DFT results

With PET-OMat-S (machine-learned potential), we obtain for In2Ga2As3Sb (P3m1, #156) a bulk modulus of 48 GPa.
Calculations on NiRu2Mo (P4/mmm, #123) with PBEsol yield a cell volume per atom of 13 Å³/atom.
Calculations on TeSe3O8 (Pm) (+2% uniaxial strain along [010], other dimensions held) with r²SCAN+D3(BJ) yield a calculated Eg (direct) of 3.934 eV.
With AM05, we obtain for Cd3ZnS4 (I-42m, #121) a calculated Eg (direct) of 1.160 eV.